Computed values

tetragonal stannous fluoride, +2% biaxial strain in the (001) plane | WC | calculated electronic band gap: 3.12 eV